| Crystal | Symmetry | System | Method | Remark | Result | measured |
|---|---|---|---|---|---|---|
| SSc2Te2 | R-3m | -1.6% biaxial strain in the (0001) plane | rev-vdW-DF2 | - | density of states N(E) averaged over approximately EF ± 0.2 eV 0.241 states/eV per atom; E_strain 3.959 meV atom⁻¹; average in-plane stress (σxx + σyy)/2 (tensile > 0) -1.481 GPa | - |
| Al2Mo2Ti | P4/mbm | -3.6% biaxial strain in the (110) plane | HSEsol | - | density of states N(E) averaged over approximately EF ± 0.2 eV 0.190 states/eV per atom; E_strain 54.53 meV atom⁻¹; average in-plane stress (σxx + σyy)/2 (tensile > 0) -17.10 GPa | - |
| Ca2O5Ti2 | P4/mmm | - | PBEsol | - | density of states N(E) averaged over approximately EF ± 0.2 eV 0.362 states/eV per atom | - |
| Au2Nb3 | I4/mmm | - | r2SCAN | - | density of states N(E) averaged over approximately EF ± 0.2 eV 0.650 states/eV per atom | - |
| Hf2S5SeV | Cm | at 3 GPa | TM | - | density of states N(E) averaged over approximately EF ± 0.2 eV 0.411 states/eV per atom; spin polarization ratio near the Fermi energy 90.83 %; largest atomic spin magnetic moment 1.174 μ_B | - |
| AlBiFe2O6 | P4/mmm | - | r2SCAN+SOC | - | density of states N(E) averaged over approximately EF ± 0.2 eV 0.319 states/eV per atom; largest atomic spin magnetic moment 3.392 μ_B; largest orbital moment magnitude on any atom 0.031 μ_B | - |
| GeIn2S4 | I-4m2 | at 4 GPa | r2SCAN | - | density of states N(E) averaged over approximately EF ± 0.2 eV 0.131 states/eV per atom | - |
| RhTa4 | I4/m | - | TM | - | density of states N(E) averaged over approximately EF ± 0.2 eV 0.692 states/eV per atom | - |
| Li | Im-3m | - | HSE06 | - | density of states N(E) averaged over approximately EF ± 0.2 eV 0.394 states/eV per atom; mean Fermi speed 10.30 10⁵ m/s | - |
| GdNiO2 | P4/mmm | at 4 GPa | PBEsol+U | - | density of states N(E) averaged over approximately EF ± 0.2 eV 0.309 states/eV per atom; mean Fermi speed 5.024 10⁵ m/s; spin polarization ratio near the Fermi energy 15.61 %; largest atomic spin magnetic moment 6.877 μ_B | - |
| La4O3 | I4/mmm | +1% biaxial strain in the (001) plane | AM05 | - | density of states N(E) averaged over approximately EF ± 0.2 eV 0.725 states/eV per atom | - |
| Ca2O5Pd3 | Cmmm | at 15 GPa | PBEsol | doubtful | density of states N(E) averaged over approximately EF ± 0.2 eV 0.492 states/eV per atom | - |
| Au3V | Pm-3m | on the lattice of VPt3 | r2SCAN+rVV10 | - | density of states N(E) averaged over approximately EF ± 0.2 eV 0.659 states/eV per atom; mean Fermi speed 3.296 10⁵ m/s; spin polarization ratio near the Fermi energy 31.88 %; largest atomic spin magnetic moment 2.636 μ_B | - |
| Co2P2Y | I4/mmm | - | PBEsol+SOC | - | density of states N(E) averaged over approximately EF ± 0.2 eV 0.492 states/eV per atom; largest atomic spin magnetic moment 0.577 μ_B; largest orbital moment magnitude on any atom 0.030 μ_B | - |
| L12 Pd3Ti | Pm-3m | -2.4% biaxial strain in the (111) plane | r2SCAN | doubtful: the average over energy may be far from the value at the Fermi level itself, and can even change the other way | density of states N(E) averaged over approximately EF ± 0.2 eV 0.483 states/eV per atom; mean Fermi speed 2.359 10⁵ m/s | - |
| V5OsSi2 | P-4m2 | - | r2SCAN-L | - | density of states N(E) averaged over approximately EF ± 0.2 eV 0.495 states/eV per atom | - |
| CoPd | R-3m | at 9 GPa | SCAN | - | density of states N(E) averaged over approximately EF ± 0.2 eV 0.996 states/eV per atom; mean Fermi speed 3.972 10⁵ m/s; spin polarization ratio near the Fermi energy -74.81 %; largest atomic spin magnetic moment 2.074 μ_B | CoPd (phase not stated) at ambient pressure: ordered moment = 1.97 μB (for Co, neutron diffraction) |
| Sc3TiSn2N2 | P3m1 | -0.8% biaxial strain in the (0001) plane | r2SCAN+D3(BJ)-ATM | - | density of states N(E) averaged over approximately EF ± 0.2 eV 0.370 states/eV per atom; E_strain 1.851 meV atom⁻¹; average in-plane stress (σxx + σyy)/2 (tensile > 0) -2.393 GPa | - |
| Ti4RuRh | P4/mmm | - | WC | - | density of states N(E) averaged over approximately EF ± 0.2 eV 0.751 states/eV per atom | - |
| Ni3Sc2 | Cmce | - | HSE06 | - | density of states N(E) averaged over approximately EF ± 0.2 eV 0.450 states/eV per atom; Voigt–Reuss–Hill shear modulus 32.39 GPa; Young's modulus (Voigt–Reuss–Hill average) 89.46 GPa; isotropic Poisson ratio (VRH) 0.381; longitudinal acoustic velocity (polycrystalline average) 5.343 km s⁻¹; polycrystalline transverse sound velocity 2.344 km s⁻¹ | - |
| T′-lanthanum cuprate | - | +1.6% biaxial strain in the (100) plane | MS0 | - | density of states N(E) averaged over approximately EF ± 0.2 eV 0.104 states/eV per atom | - |
| Bi2GaTi3Zr3 | P-62m | +1.6% biaxial strain in the (0001) plane | LAK | - | density of states N(E) averaged over approximately EF ± 0.2 eV 0.312 states/eV per atom | - |
| CoTa2 | I4/mcm | +3% uniaxial strain along [110] | HSE06 | doubtful: the average over energy may be far from the value at the Fermi level itself, and can even change the other way | density of states N(E) averaged over approximately EF ± 0.2 eV 0.581 states/eV per atom | - |
| CInNbV | P-3m1 | - | r2SCAN+SOC | - | density of states N(E) averaged over approximately EF ± 0.2 eV 0.594 states/eV per atom | - |